{"formula": "Sr₈CaP₆", "sg": "R3̄, No. 148", "xc": "r2SCAN+rVV10", "bulk modulus [GPa]": 41}